First-principles data

Task: estimate the r2SCAN result for n = 3 Ruddlesden-Popper Ba4Pb3O10.
Answer: formation energy -2.03 eV atom⁻¹

Q: What does r2SCAN give for tetragonal AuAlI4 (I-4, No. 82)?
A: The formation energy is -0.68 eV atom⁻¹.

Task: estimate the r2SCAN result for monoclinic Ba4SbAs3O14 (C2/m, No. 12).
Answer: formation energy -2.01 eV atom⁻¹

Task: estimate the AM05 result for rhombohedral BaAg2Ga (R-3m, No. 166).
Answer: formation energy -0.26 eV atom⁻¹

Q: What does LDA give for orthorhombic WRuCoNi (Pmmm, No. 47) (remark: doubtful: it includes the strain energy of another functional's geometry)?
A: The formation energy is -0.06 eV atom⁻¹.

Q: What does MS-B86bl give for rhombohedral SrCaRhGa (R3m, No. 160) (remark: doubtful: it includes the strain energy of another functional's geometry)?
A: The formation energy is -0.47 eV atom⁻¹.

Task: estimate the PET-MAD-S 1.6 (machine-learned potential) result for orthorhombic Li5AgH4At2 (C222, No. 21).
Answer: formation energy -0.49 eV atom⁻¹

Q: What does r2SCAN give for ordered chalcopyrite zinc tin diphosphide?
A: The formation energy is -0.27 eV atom⁻¹.
When it is measured, the formation enthalpy is -86.6 kJ/mol.